Simulation summary

Mo2S2SeTe (P3m1), under -3% of biaxial strain in the (0001) plane
functional: HSE06@PBE
computed widest gap near the Fermi level: 1.031 eV
computed gap between filled and empty levels: 1.031 eV

Ge3N4 (germanium nitride) (I-43d)
functional: rSCAN
computed widest gap near the Fermi level: 2.060 eV
computed gap between filled and empty levels: 2.060 eV

GaSc2YN4 (R3m)
functional: PBEsol
computed widest gap near the Fermi level: 0.464 eV
computed gap between filled and empty levels: 0.464 eV

orthorhombic lanthanum dititanate (Cmc2_1), Fe on the Ti site (site 2 of 2), 1 in 8
functional: r2SCAN
remark: doubtful
computed widest gap near the Fermi level: 1.054 eV
observed: undoped La2Ti2O7 (monoclinic perovskite, P21): band gap = 3.8 eV

Sc2GaAlO6 (Cm)
functional: HSE03
computed widest gap near the Fermi level: 4.401 eV
computed gap between filled and empty levels: 4.401 eV

Li2NaKSe2 (P4mm), Sb on the Se site (site 1 of 2), 1 in 8
functional: PBEsol0
computed widest gap near the Fermi level: 1.403 eV
computed gap between filled and empty levels: 0.000 eV
net spin moment of the cell: 1 μB
largest spin moment on one atom: 0.336 μB

SnSiO4 (Cmmm), Zr on the Sn site, under +2% of biaxial strain in the (001) plane ({001} on the underlying tetragonal axes), 1 in 4
functional: r2SCAN
computed widest gap near the Fermi level: 2.901 eV
computed gap between filled and empty levels: 2.901 eV

InGaMgO4 (R3m), neutral O interstitial, 28-atom cell
functional: HSE06@PBE
computed widest gap near the Fermi level: 3.238 eV
computed gap between filled and empty levels: 3.238 eV